Formula  Space group  System  Functional  Remark  Result
GeSe2 in non-crystalline form  -  one CO2 molecule, bottleneck of one cell, d(center–nearest atom) = 2.13 Å in the unperturbed host, guest–host d_min = 2.97 Å for O···Se  rev-vdW-DF2 on r²SCAN+rVV10 geometries  not checked against measurements; a learned potential made the glass  gas permeation barrier, taken as the maximum insertion energy along the easiest path through the glass with respect to the free gas 0.40 eV; diffusion barrier (highest point on the lowest-barrier path through the glass, relative to the lowest-energy site) 0.84 eV
reaction Ni(iPr-dad)* → Ni* + iPr-dad* on Al-terminated Ni2Al3(10-11)  -  iPr-dad: 1,4-diisopropyl-1,4-diazabutadiene  harmonic transition-state theory on rev-vdW-DF2  this method missed its lab check on barriers; the surface itself rearranges; the barrier may be far too high, as the top wasn't joined to the reactant; no saddle, as the path falls straight to the products  log10 of the reverse rate coefficient in s⁻¹ per surface site at 300 °C, for unit coverages of the reacting species 7.4
the product complex of the gas-phase protolysis Ta(N(CH3)2)5 + H2O2 → Ta(N(CH3)2)4(OOH) + HN(CH3)2  -  singlet  ωB97X-D3(BJ)  -  relative entropy at 298 K and 1 bar (vs. separated reactants) -185.8 J/(mol K); net Hirshfeld charge on the first reactant moiety 0.13 e
amorphous Ni36Al54N10  -  melt-quenched, atoms at rest  PBEsol + Kubo-Greenwood  the same calculation in r2SCAN missed its lab check on glasses; a learned potential made the glass  ρ(T → 0) 183 micro-ohm cm
oxygen-vacancy–fluorine complex near the interface of o-Hf0.5Zr0.5O2(100) grown on a-SiO2  -  at a depth of 0.6 Å in amorphous SiO2 from interface 1  DFT-HSE06  one site in one model  net spin magnetic moment in charge state +1 0.00 μB; F–Si bond length, the shortest bond of the F atom, in charge state +1 1.609 Å; Q(F) from IAO analysis, charge state +1 -0.51 e
the reaction SiH(CH3)3* → SiH(CH3)2* + CH3* on Ru(0001) precovered with 5.9 Cl per nm²  -  1.02 nm² cell  rev-vdW-DF2  this method missed its lab check on clean surfaces' barriers; the barrier may be too high, as the path starts above the reactants' lowest state; any barrier to entering the layer is left out; only an estimate, as no saddle converged  apparent activation barrier, referenced to the gas-phase reactant -0.05 eV
thermal atomic layer deposition of Cu on Cu(111) with Cu(P(CH3)3)(acac) as precursor and NH3 as co-reactant  -  doses: 10 Pa for 2 s then 100 Pa for 10 s, with 5 s purges, acac: acetylacetonate  a mean-field microkinetic model on optB88-vdW//rev-vdW-DF2 (worse than guessing on published processes)  this model missed its lab check; the model has no sink for the precursor's carbon, so any that stays limits growth; near this end, growth that counts as self-limited may still rise with the dose  T_low of the atomic layer deposition window, scanned from 50 to 400 °C 175 °C
HfSiO4  I41/amd  Y on Hf's site next to a vacancy of O, charge 0, spin 1/2, about Cs symmetry, nucleus: Si with 3 O at 1.61 to 1.62 Å, with the most spin  DFT-HSE06  this charge is never the stable one  local spin population from Voronoi analysis 0.554 electrons; PAW-sphere s spin population of the atom 0.062 electrons; PAW-sphere p spin population of the atom 0.120 electrons; d-projected spin magnetization within the atom's PAW sphere 0.026 electrons
HF-promoted aqueous-phase hydrolysis of the Si-O linkage in the SiF3-OSi(OH)3 cluster representing SiO2  -  plus 3 explicit H2O, etchant conc. 1 M, proceeding associatively  ωB97M-V/C-PCM//B3LYP-D4  this method missed its lab check; another of the molecules may react from a side branch more easily  Gibbs energy of activation at 25 °C taken as the largest increase from the reactants or any preceding minimum 54.8 kJ mol⁻¹
monoclinic As2Se3  C2/m, No. 12  Pd interstitial  r²SCAN+rVV10  -  closest palladium–arsenic distance, charge state +2 2.43 Å; closest palladium–arsenic distance, charge state 0 2.43 Å
RhAl  Pm-3m  Cr migration by the vacancy mechanism, on Rh's site, paired with a vacancy of Rh, rich limits set by the pure elements or spontaneous vacancies, ignoring other compounds  PBEsol on r²SCAN geometries  the same calculation in r2SCAN missed its lab check; an upper bound; diffusion in real samples may be far faster  Rh-rich activation energy for diffusion via equilibrium vacancies 5.42 eV; Al-rich activation energy for diffusion via equilibrium vacancies 3.48 eV
restructured model of amorphous Si3N4 containing NH2 and NH  -  one impact of a neutral 50 eV Ar atom, θ_i = 0°, b = 1.32 Å from N at −3.1 Å and 1.86 Å from N at −2.8 Å relative to the top, T_slab = 0 K, depth positive below the host's top atom and negative above  r²SCAN molecular dynamics  one trajectory, not a mean; a learned potential made the glass  kinetic energy of the substrate at t = 25.9 fs 11.01 eV; kinetic energy of the substrate at t = 32.7 fs 22.85 eV; kinetic energy of the substrate at t = 60.8 fs 14.24 eV; kinetic energy of the substrate at t = 107.5 fs 12.67 eV; kinetic energy of the substrate at t = 176.9 fs 11.13 eV; kinetic energy of the substrate at t = 219.8 fs 10.74 eV